Calculated properties

Crystal; Symmetry; System; Method; Remark; Result
underdense amorphous InGaZnO₄ of density 5.53 g/cm³; -; "O atom (bonded to 3 In and 1 Ga; 2.68 Å from the defect) at an O vacancy (charge +2; the missing O was bonded to 2 In, 1 Ga and 1 Zn; nearest metals Ga at 2.2 Å, In at 2.3 Å, In at 2.6 Å, Zn at 3.7 Å and Zn at 3.7 Å)"; LAK on r2SCAN geometries; "such values missed their lab check; a learned potential made the glass; includes a lasting rearrangement of the glass"; ¹⁷O QCC (C_Q) -2.84 MHz
O-vacancy defect near the Hf₀.₅Zr₀.₅O₂(100) (orthorhombic)/SiO₂ (amorphous) interface; -; 1.8 Å into the orthorhombic Hf0.5Zr0.5O2 from interface 1, total charge 0, reaction: the O vacancy + H2 → 2 H on its cations; HSE06 hybrid DFT; "one path at one site in one model; an end point may not be fully relaxed; the path dips below its end; not checked against measurements"; energy of the final state with respect to the neutral site plus free H₂ -0.98 eV
H-terminated Si(100)-(2×1) (one H per dimer atom); -; "etch step (*Si)2(*SiH)SiH + HCl(g) → (*Si)2SiHCl + *SiH2 (HCl breaking the Si-Si dimer bond; biaxially strained by -2%), 1.14 nm² supercell"; r2SCAN+rVV10; this method missed its lab check on barriers; "energy barrier from the adsorbed reactants to the transition state 1.35 eV; TS energy relative to isolated reactants 1.20 eV; reverse activation barrier 2.09 eV; Ea,overall (largest value of later-state energy minus earlier-state energy) 1.35 eV"
the gas-phase dissociative ionization e⁻ + PH2Ph → PH2⁺ + Ph + 2 e⁻; -; -; B2GP-PLYP-D3(BJ)//ωB97X-D3(BJ); not checked against measurements; thermodynamic threshold energy at 0 K 13.29 eV
flake-C13 adsorbed on Ru(10-15); -; flake-C13: three fused rings of six bare carbon atoms, around one that they share; rev-vdW-DF2; -; "total net Bader charge summed over the adsorbate atoms -2.58 e; ΔWF on adsorption, 1.69 nm² per adsorbate 0.26 eV; highest-frequency harmonic mode of the adsorbate 1280 1/cm"
neutral Mn atom interacting with a neutral Os atom in vacuum; -; ΔE = E_pair − ΣE_atom, lowest electronic state identified; scalar-relativistic MP2; not checked against measurements; "E_int at R = 0.3 Å 10440.4 eV; E_int at R = 0.35 Å 6932.1 eV"
the aqueous cleavage of the B-F bond of [B(OH)2F-F]⁻ by water; -; 3 further explicit waters, in pure water, dissociative path; r2SCAN-D4/SMD//B3LYP-D4; this method missed its lab check; "overall free-energy barrier ΔG‡ (25 °C, largest climb from the reactants or any earlier minimum) 46.0 kJ/mol; log10 of the pseudo-first-order Eyring rate constant per bond in s⁻¹ at 25 °C in pure water 4.7"
otherwise clean Si(001) 2×1 surface with one P atom in the nearest equivalent outermost-layer site not bonded to the site; -; "reaction SiH2* → SiH* + H* (decomposition of an adsorbed fragment; the group's H moves to a surface Si atom that is bonded to its site) bridging neighbouring atoms of two dimers in one row (Si and Si), surface cell area 2.36 nm²"; r2SCAN+rVV10; not checked against measurements; reaction energy for forming the product at the most favourable site found -0.36 eV
Mo(NtBu)2(NMe2)2 adsorbed on amorphous SiO2 with 4.1 F per nm²; -; coverage 0.69 per nm², intact; r2SCAN+rVV10; "one small patch, and a learned potential made the glass; the surface is metastable, as it has a lower form"; "shortest bond from adsorbate N to surface Si 1.93 angstrom; largest change in Mo-N bond length on adsorption 0.248 angstrom; largest change in C-N bond length on adsorption 0.037 angstrom"
As_Ni in NiSi(010) (Ni/Si-terminated, site depth 3.3 Å); -; b < a < c setting; BEEF-vdW on rescaled rev-vdW-DF2 geometries; the same calculation in rev-vdW-DF2 missed its lab check on pure metals; "E_sub (As from AsH₃(g) − 3/2 H₂(g), Ni to FM bulk Ni) 2.63 eV; segregation energy E_seg with respect to the same type of site at a depth of 5.0 Å (negative if this site is favoured) -0.12 eV"
bare amorphous HfO2; -; etch step F2(g) → 2 F (together on 1 Hf) (F2 breaking its F-F bond), 1.19 nm² cell; r2SCAN+rVV10; "not checked against measurements; one patch of a glass that a learned potential made"; reaction energy ΔEr from the isolated reactants to the product -3.97 eV
β-Si₃N₄(0001) surface with 6.0 NH₂ and 6.0 NH groups per nm²; -; "etch step (*N)SiF3 + HF(g) + NH3(g) → *NH + NH3(g) + SiF4(g) (HF breaking the last Si-N back bond, with NH3 as the proton's relay; once the site has reacted with 2 HF; the site also has a dative bond), surface unit cell of 1.50 nm²"; ωB97M-V//r2SCAN+rVV10; "r2SCAN+rVV10 missed its lab check on barriers; the reference surface relaxed to a lower form"; "intrinsic activation energy (relative to the adsorbed reactant) 0.90 eV; transition state energy with respect to the separated reactants -0.26 eV; reverse activation barrier relative to the adsorbed products 1.61 eV; overall barrier height with desorption, max(Ej − Ei) for state j after state i 1.36 eV"
substitutional Ag on one Si site 4.2 Å below the Si-terminated TaSi₂(101̄2) surface; -; -; rev-vdW-DF2; -; "vertical position of Ag above the clean surface's outermost atoms -4.06 angstrom; Ag displacement from the ideal lattice site 0.11 angstrom; nearest Ag–Si separation 2.56 angstrom; nearest Ag–Ta separation 2.75 angstrom; q_Bader(Ag) -0.57 e; maximum host-atom displacement 0.26 angstrom"
CaF₂ (calcium fluoride); #225; Ta interstitial (Taᵢ); r2SCAN with HSE06 band edges; "a lower state may be missing; spin-orbit coupling matters here, and is left out; less sure for a partly filled d or f shell; a charge may not be stable; the host's gap may be too narrow"; "donor level (+1/0) above Ev 8.34 eV; donor level (+1/0) below Ec 1.11 eV; acceptor level (0/−1) above Ev 8.42 eV; acceptor level (0/−1) below Ec 1.03 eV"
PF₃* on Co/Si-terminated CoSi(100) with Si* preadsorbed at 15.4 nm⁻²; -; 1.17 nm² surface supercell; rev-vdW-DF2; this method missed its lab check on clean surfaces; "energy of adsorption (negative = exothermic) -0.32 eV; change in adsorbate binding energy from the clean surface (positive = weakened, negative = strengthened) 1.54 eV"
the gas-phase reaction ZrCl(OiPr)3 → Zr(OiPr)3 + Cl; -; -; a collision-limit estimate on ωB97M-V//PBE0-D3(BJ); not checked against measurements; "log₁₀ of the upper-bound high-pressure-limit rate coefficient in s⁻¹ at 200 °C -38.3; log₁₀ of the upper-bound high-pressure-limit rate coefficient in s⁻¹ at 300 °C -28.4; log₁₀ of the upper-bound high-pressure-limit rate coefficient in s⁻¹ at 400 °C -21.5"
CH₃C(CH)CH₂* fragmentation step giving CH₃CCH* + CH₂* on an Cu(111) slab; -; -; non-spin-polarized r2SCAN+rVV10//rev-vdW-DF2; "the same calculation in rev-vdW-DF2 missed its lab check; these minima needn't be the lowest"; "Ea (forward, from the last local minimum before the TS) 1.516 eV; reverse activation barrier from the local minimum immediately after the transition state 0.242 eV"
individual Sb atom on free-standing graphene with a pore-6 defect (six atoms of one ring removed) and 6 O substitutionals on the rim sites; -; at the site where it adsorbs; r2SCAN+rVV10; this method missed its lab check; absolute out-of-plane displacement from the sheet mid-plane 2.52 angstrom
a shorted capacitor of tetragonal (P4mm) KNbO3 (001) between Rh-ended RhAl(001) electrodes; -; 17 cation planes thick, ending in NbO2, CsCl-type RhAl strained to fit the film, abrupt single-domain model; r2SCAN+rVV10; not checked against measurements; bulk-averaged out-of-plane polar cation–anion offset Δz_bulk 0.14 angstrom
the reaction WCl6* + SiH3* → WCl5* + SiH3Cl* on W(110); -; -; r2SCAN+rVV10//rev-vdW-DF2; this method puts whole depositions too far uphill; reaction energy at infinite separation of the adsorbed species -3.26 eV
wurtzite-type AlN with indium substituted on 33.3% of the cation sites; -; zero pressure, one Al₃₂In₁₆N₄₈ SQS; HSE06 hybrid DFT; the same calculation in r2SCAN+rVV10 missed its lab check; kt2 (electromechanical coupling) 5.2 %
clean (110) facet of Mo; -; "reaction MoCl5 → MoCl5* (between the inhibitors) at a full inhibitor layer of 1-octanethiol (bound by OctSH → C8H17S* + ½ H2; 5.9 per nm²), less one molecule per cell,, 1.54 nm² supercell, gas pressure 10 Pa"; transition-state theory on optB88-vdW//r2SCAN+rVV10; "not checked against measurements; each molecule is taken to wait as the bound ion; from a constrained structure, not a true saddle; its electronic state is in doubt; the adsorbed precursor is ionized, so this holds only at about one per cell; the inhibitors move aside, over an unknown barrier; the reference layer relaxed to a lower form; the top may be a constrained point on the way into the layer; with estimated vibrations"; "log10 of the site-normalised net rate (s⁻¹) at 250 °C, parallel reactions not considered 0.4; log10 of the site-normalised net rate (s⁻¹) at 400 °C, parallel reactions not considered 0.3; log10 of the site-normalised net rate (s⁻¹) at 550 °C, parallel reactions not considered 0.1"
amorphous 1:3:6 indium-gallium-zinc oxide; -; "Zn atom (neighbours O at 1.94, 1.95, 1.98 and 2.18 Å; nearest metal Ga at 2.78 Å; 2.96 Å from the defect) at interstitial H (charge 0; as H on metal; nearest metals Zn at 1.8 Å, Ga at 2.8 Å, Zn at 2.9 Å, Zn at 3.0 Å and Zn at 3.2 Å)"; LAK on r2SCAN geometries; "a learned potential made the glass; the structure isn't a minimum in HSE06; this form is never the stable one in HSE06"; "local s spin magnetization inside the PAW sphere -0.001 electrons; p-projected spin density integrated over the atomic PAW sphere -0.001 electrons; d contribution to the atomic spin moment inside the PAW sphere 0.000 electrons"
borophosphosilicate glass (BPSG) with 3 B and 2 P atoms per 14 Si atoms (Si₂₈B₆P₄O₇₅ cell); -; reaction B-O + H2O → B-OH + H-O of one molecule with one B-O bond, local environment of one typical 1.38 Å bond: 3 O around the attacked B, 1 B and 1 P around the departing O, with a 142° bond angle at the latter; rev-vdW-DF2 on r2SCAN+rVV10 geometries; "barely checked against measurements; the glass is a bond-switching model; probably about 0.2 eV too low, to judge by coupled cluster on molecules"; "ETS (vs. free gas + empty glass) 0.88 eV; reaction barrier measured from the molecule's most stable state beside the bond 1.35 eV"
the gas-phase ligand exchange MoF5 + Al(CH3)3 → Mo(CH3)F4 + Al(CH3)2F; -; -; collision theory for hard spheres 5 Å across; "not checked against measurements; no saddle was found, and the real rate may be far lower"; "log10 of an upper bound on the high-pressure-limit rate coefficient in cm³ molecule⁻¹ s⁻¹ at 100 °C -9.5; log10 of an upper bound on the high-pressure-limit rate coefficient in cm³ molecule⁻¹ s⁻¹ at 200 °C -9.5; log10 of an upper bound on the high-pressure-limit rate coefficient in cm³ molecule⁻¹ s⁻¹ at 300 °C -9.4; log10 of an upper bound on the high-pressure-limit rate coefficient in cm³ molecule⁻¹ s⁻¹ at 400 °C -9.4"
Al₃CuLa; #107; structure optimized with r2SCAN; HSE06 + Boltzmann transport with a constant mean free path; the same calculation in r2SCAN missed its lab check; "295 K ordinary Hall coeff. (low field, B along a, − for electrons, + for holes) 4.57 ×10⁻¹⁰ m³/C; ordinary Hall resistivity per unit field ρH/B at 295 K for weak B along c (negative for electron-like conduction) 4.13 ×10⁻¹⁰ m³/C; directionally averaged low-field Hall coefficient R0 at T = 295 K 4.42 ×10⁻¹⁰ m³/C"
wurtzite AlN; P63mc; As on Al's site, charge 0, atom: N with 3 Al at 1.90 to 1.93 Å and 1 As at 1.94 Å, 1.9 Å from the defect; r2SCAN meta-GGA; -; "N Bader charge q (ground state) -2.06 e; change in N Bader charge relative to the perfect crystal 0.34 e"
wurtzite-type ZnO with beryllium substituted on 8.33% of the cation sites; -; (0001) epitaxial film, +2% biaxial strain, alloy modeled by one Zn₄₄Be₄O₄₈ SQS; r2SCAN+rVV10; not checked against measurements; "static dielectric constant perpendicular to c at fixed strain 9.06; static dielectric constant parallel to c at constant strain, ε∥^S 9.98"
diffusion of the Ti self-interstitial in bulk C54 TiSi2; -; -; r2SCAN+rVV10; "the same calculation in r2SCAN missed its lab check; a path might leave an antisite behind"; E_mig 1.06 eV
Hf; P63/mmc; W on Hf's site; optB86b-vdW on r2SCAN geometries; not checked against measurements; dissolution energy of W, referenced to bulk W 1.29 eV
non-crystalline Ta₂O₅; -; reaction Ta-O + H2 → Ta-H + H-O of one molecule with one Ta-O bond, site selected as typical, Ta–O distance 1.95 Å, first shell of 6 O for the attacked Ta and 2 Ta for the leaving O, Ta–O–Ta = 145°; PBE0-D3(BJ) on r2SCAN+rVV10 geometries; "a learned potential made the glass; reducing the cations instead may be far more favourable; the attacked bond doesn't fully break"; computed product-state energy gap of the cell at the Gamma point 4.82 eV
the gas-phase reaction MoOF3 → MoOF2 + F; -; -; PBE0-D3(BJ); -; "bond dissociation enthalpy at 298 K 442.9 kJ/mol; reaction entropy ΔSr (298 K, 1 bar) 124 J/(mol K)"